Computed values

Formula	Symmetry	Case	Method	Remark	Result
interstitial H2O (molecular or as 2 OH) in a-In-Ga-Zn-O with In:Ga:Zn = 1:1:4	-	at a site beside a void where it rests at charge 0 as two hydroxyls, with O bonded to Zn at 1.97 Å, Zn at 1.98 Å, Zn at 2.00 Å, and O bonded to Zn at 1.88 Å, Zn at 2.10 Å, Ga at 2.14 Å, Fermi level at the conduction band minimum, against water vapour	r²SCAN	a learned potential made the glass; not checked against measurements, and a related check on crystals missed; without dispersion; one site in one model	formation energy (charge 0) -1.53 eV
amorphous indium gallium zinc oxide with an atomic ratio of In:Ga:Zn = 2:1:2	-	Zn atom (bonded to 4 O; to 5 O without the defect; 3.84 Å from the defect) at an O vacancy (charge 0; the missing O was bonded to 1 In and 2 Ga; nearest metals Ga at 1.6 Å, Ga at 1.6 Å, In at 2.7 Å, Ga at 3.2 Å and Zn at 3.3 Å)	LAK on r2SCAN geometries	such values missed their lab check; a learned potential made the glass	quadrupole coupling C_Q of ⁶⁷Zn 15.6 MHz
reaction MoBr4(g) + 2 chd(g) → Mo(s) + 2 C6H6(g) + 4 HBr(g)	-	chd: 1,3-cyclohexadiene	r2SCAN+rVV10//rev-vdW-DF2	this method missed its lab check, putting depositions too far uphill	electronic reaction energy 0.97 eV; reaction free energy with each gas at 1 bar (200 °C) -1.15 eV; reaction free energy with each gas at 1 bar (300 °C) -1.50 eV; reaction free energy with each gas at 1 bar (400 °C) -1.86 eV
cubic BN	F-43m	three-layer (111) twin lamella, for the two interfaces together	LDA on r2SCAN geometries	not checked against measurements	fault energy 167 mJ/m²
rearranged form of fluorinated rutile TiO2(110), with terminal F and bridging F	-	in-plane supercell area: 1.15 nm2	HSE06//r2SCAN+rVV10	sensitive to the slab's thickness	highest occupied level of the slab's upper half (relative to vacuum) -10.01 eV; lowest unoccupied level of the slab's upper half (relative to vacuum) -5.81 eV
pristine Ru(0001)	-	reaction [C4H9S]* + Ta(NMe2)5 → NMe2* + [C4H9S]Ta(NMe2)4 (Ta(NMe2)5 = pentakis(dimethylamido)tantalum) at a full inhibitor layer of butanethiol (bound by BuSH → C4H9S* + ½ H2; 5.7 per nm²), 1.57 nm² periodic slab model	r2SCAN+rVV10	not checked against measurements; a surface atom is drawn up, over an unknown barrier; an inhibitor lifts off the surface, over an unknown barrier; from a constrained structure, not a true saddle	transition-state energy (relative to the separated reactants) 7.67 eV; activation barrier (from the adsorbed state) 8.36 eV
hexagonal Si3N4	P63/m	β-Si3N4 prototype, compression ∥ [2-1-10], all other σij = 0	r²SCAN	-	volume change (at 0.8% compressive strain) -0.4 %; volume change (at 2% compressive strain) -0.9 %; volume change (at 4% compressive strain) -1.9 %; volume change (at 6% compressive strain) -2.8 %; volume change (at 8% compressive strain) -3.8 %; volume change (at 10% compressive strain) -4.8 %
amorphous indium gallium zinc oxide with an atomic ratio of In:Ga:Zn = 3:1:1	-	In atom (bonded to 6 O at 2.05 to 2.45 Å), quenched structure 2, no defects	LAK on r2SCAN geometries	such values missed their lab check, which had only other elements; a learned potential made the glass	quadrupole coupling C_Q of ¹¹⁵In 268 MHz
Si–Si bond scission by aqueous HF2⁻ in SiH2(OH)-Si(SiH3)(GeH3)2 (SiGe cluster model)	-	3 additional explicit H₂O, etchant at 1 mol L⁻¹, associative reaction path	r2SCAN-D4/SMD//B3LYP-D4	this method missed its lab check; the change with temperature is unreliable	log10 of the Eyring rate per bond in s⁻¹ (80 °C, 1 mol/L of etchant) 4.7
Cl at the Σ5 (210)[001] symmetric tilt grain boundary of Ir (fcc)	-	solute in place of Ir, solute density per area 6.05 nm⁻²	PBEsol + Landauer transport	the same calculation in r2SCAN missed its lab check on pure metals' clean boundaries	specific resistance added to the clean boundary's 0.323 fΩ m²; specific resistance 0.773 fΩ m²; mean electron reflection probability 61.5 %; Landauer conductance per area 0.7951 ×10¹⁵ S/m²
hydroxylated monoclinic HfO2(-111), with 2.3 terminal OH and 2.3 bridging OH per nm², after adsorbing 4.6 HF per nm²	-	1.31 nm² cell	r2SCAN+rVV10	a rebuilt layer, which a real surface needn't reach; from a provisional projection	mean H-O ICOHP (added H bonded to 1 O) -9.02 eV; mean H-O bond order ICOBI (added H bonded to 1 O) 0.74
amorphous InGaZnO4	-	hydroxyl's O at interstitial H (charge -1; with two electrons trapped on metals)	r²SCAN	such values missed their lab check; a learned potential made the glass; some sites may ionize in a larger cell; some sites aren't minima in HSE06; most sites include a lasting rearrangement of the glass; most sites are probably less stable than at charge +1	size of the quadrupole coupling C_Q of ¹⁷O (mean over 63 sites) 5.68 MHz; size of the quadrupole coupling C_Q of ¹⁷O (lowest of 63 sites) 3.89 MHz; size of the quadrupole coupling C_Q of ¹⁷O (highest of 63 sites) 7.53 MHz; scatter (1σ) of the size of the quadrupole coupling C_Q of ¹⁷O (over 63 sites) 0.85 MHz; size of the quadrupole coupling C_Q of ¹⁷O (mean over the 4 sites where it's bonded to 2 Ga) 6.15 MHz; size of the quadrupole coupling C_Q of ¹⁷O (mean over the 3 sites where it's bonded to 2 Ga and 1 Zn) 5.17 MHz
the first transition state in the aqueous cleavage of the Si-Si bond of SiH2(SiH3)-SiH3 (a cluster model of silicon) by HF2⁻	-	3 further explicit waters, etchant at 1 mol/L, associative path; at this point: Si-F forms and 2 H transfers	B3LYP-D4/C-PCM	-	Si-Si distance (bond to the leaving group) 2.341 Å; magnitude of the imaginary frequency 151 cm-1; Si-F distance (forming bond) 2.133 Å; angle between the forming bond and the bond to the leaving group 87 degrees
a-SiO2 with 4.1 OH/nm²	-	etch step (*O)2SiF2 + HF(g) + H2O(g) → (*O)SiF3 + *OH + H2O(g) (HF breaking the Si-O back bond, with H2O as the proton's relay; once the site has reacted with 1 HF), bonded neighbors of one Si in the initial state: F (1.57 Å), F (1.58 Å), O (1.59 Å), O (1.61 Å), lateral cell area 1.45 nm²	rev-vdW-DF2//r2SCAN+rVV10	r2SCAN+rVV10 missed its lab check on barriers; one patch of a glass that a learned potential made; one site of one small amorphous model; the surface is metastable, as it has a lower form	activation barrier (from the adsorbed state) 0.57 eV; transition-state energy (relative to the separated reactants) -0.79 eV; reverse barrier (from the adsorbed products) 0.28 eV; overall barrier (largest rise from any state to a later one, desorption included) 0.76 eV
In-Zn-O in the amorphous phase (In:Zn at. ratio 1:1)	-	Zn atom (neighbours O at 2.01, 2.01, 2.03 and 2.05 Å; H at 1.78 Å; nearest metal Zn at 2.72 Å; 1.78 Å from the defect) at interstitial H (charge -1; as H on metal; nearest metals Zn at 1.8 Å, In at 1.9 Å, Zn at 2.0 Å, Zn at 3.0 Å and In at 3.1 Å)	r²SCAN	not checked against measurements; a learned potential made the glass; it may ionize in a larger cell; usually not the lowest form at this charge; without the cell's charged background, about 0.2 eV higher per unit of positive charge; with the core hole its sign may differ	initial-state Zn 1s binding-energy shift (relative to its element's mean in the defect-free film) -0.06 eV; initial-state Zn 1s binding-energy shift (relative to the same atom without the defect) -0.03 eV
clean Cu2O(111) surface	-	ordered monolayer of the carboxylic acid C5H10O2 (R-COOH → RCOO* + H*, R = butyl, H* on a surface anion)	BEEF-vdW on rev-vdW-DF2 geometries	this kind of calculation missed its lab check; a non-stoichiometric surface may be more stable; at one density or more, not every molecule is bonded to the surface; at one density or more, protons moved, so the layer isn't quite the equation's product; at one density or more, includes a rearrangement of the surface	packing density with the lowest energy per molecule (out of 3.23 and 4.84) 3.23 molecules/nm²
TiCl4* → TiCl3* + Cl* on the Si-terminated C54-TiSi2(111) surface	-	-	rev-vdW-DF2	this method missed its lab check	activation barrier from the adsorbed reactant 0.25 eV; energy of the transition state relative to the gas-phase reactant -0.52 eV
diamond cubic Si	Fd-3m	Al on Si's site next to interstitial C, charge 0, spin 1/2, about C2v symmetry	r2SCAN on HSE06 geometries	-	net spin on all the Al atoms 0.00 electrons; net spin on all the C atoms 0.58 electrons; net spin on all the Si atoms 0.42 electrons
sublimation Zn2(C5Me5)2(s) → Zn2(C5Me5)2(g)	-	crystalline molecular solid, P-1 symmetry, primitive-cell Z = 2	rev-vdW-DF2	this method missed its lab check on differences between like compounds; this functional's sublimation energies depend on the pseudopotentials	static sublimation energy (no vibrations) 135.9 kJ/mol; sublimation enthalpy at 298 K 132.4 kJ/mol; energy to separate the crystal into unrelaxed molecules 144.6 kJ/mol; energy change of a free molecule on relaxing from its shape in the crystal -8.7 kJ/mol
aqueous cleavage of the Si-Si bond of SiH(OSiH3)(SiH3)-SiH3 (a cluster model of silicon's native oxide) by F⁻	-	3 additional explicit H₂O, etchant at 1 mol L⁻¹, associative reaction path	ωB97M-V/SMD//B3LYP-D4	this method missed its lab check	Gibbs energy of the reactant complex relative to the separated reactants (25 °C) 18.2 kJ/mol; Gibbs energy of the first intermediate relative to the separated reactants (adduct, 25 °C) 26.7 kJ/mol; Gibbs energy of the second intermediate relative to the separated reactants (with the bond broken and a new group on the center, 25 °C) 54.3 kJ/mol; Gibbs energy of the third intermediate relative to the separated reactants (with the bond broken and a new group on the center, 25 °C) 61.5 kJ/mol; Gibbs energy of the fourth transition state relative to the separated reactants (H transfer, 25 °C) 63.6 kJ/mol; Gibbs energy of the product complex relative to the separated reactants (25 °C) -72.2 kJ/mol
hydroxylated m-ZrO2(-111) slab carrying 4.5 bridging OH per nm²	-	reaction [C5H13O2Si]* + HfCl4 → Cl* + [C5H13O2Si]HfCl3* at a full inhibitor layer of trimethoxy(propyl)silane (bound by Si(nPr)(OMe)3 + H* → SiC5H13O2* + CH4O; 2.3 per nm²), 1.33 nm² periodic slab, gas held at 10 Pa	transition-state theory on ωB97M-V//r2SCAN+rVV10	not checked against measurements; from a constrained structure, not a true saddle; in the adsorbed product the ligand only bridges to the surface; other bonds change too; the constraint may raise the top; the product can fall back, so it assumes a further step that takes 1 s; with estimated vibrations	log10 of the net rate per site in s⁻¹, ignoring competing reactions (150 °C) -9.4; log10 of the net rate per site in s⁻¹, ignoring competing reactions (250 °C) -10.3; log10 of the net rate per site in s⁻¹, ignoring competing reactions (350 °C) -11.0
α-AlF3(01-12) at its fivefold site	-	reaction Al* + F* + Al(CH3)3(g) → Al(CH3)* + AlF(CH3)2(g) at a top Al atom (originally bonded to 5 F), 1.92 nm² cell	ωB97M-V//r2SCAN+rVV10	not checked against measurements; a state may be metastable	reaction energy of the ligand's uptake 0.68 eV
gaseous MoCl3(PMe3)2	-	name: trichlorobis(trimethylphosphine)molybdenum	ωB97M-V//ωB97X-D3(BJ)	-	ground-state spin multiplicity 4
alpha-Al2O3	R-3c	C on O's site next to N on O's site, charge 0, spin 1/2, about C1 symmetry, nucleus: Al with 5 O at 1.86 to 2.02 Å and 1 C at 1.94 Å, 1.94 Å from the atom with the most spin	r2SCAN on HSE06 geometries	the isotropic part lacks core polarization	isotropic ²⁷Al hyperfine coupling a -32.5 MHz; axial ²⁷Al hyperfine coupling b (A∥ = a + 2b) 1.44 MHz